Calculated properties

Task: estimate the GGA-PBEsol result for a CuInP2S6-type monolayer of CuGaP2S6 in its polar form (the polar form is taken with its dipole pointing up, doped by two symmetric gates, carriers at 300 K, atoms held fixed) (remark: not checked against measurements; rough if the carriers fill a light pocket).
Answer: Fermi level relative to the valence band maximum at a hole density of 10×10¹³ cm⁻² -96 meV, Fermi level relative to the valence band maximum at a hole density of 3×10¹³ cm⁻² -23 meV, Fermi level relative to the valence band maximum at a hole density of 1×10¹³ cm⁻² 17 meV, Fermi level relative to the conduction band minimum at an electron density of 1×10¹³ cm⁻² 78 meV and Fermi level relative to the conduction band minimum at an electron density of 3×10¹³ cm⁻² 204 meV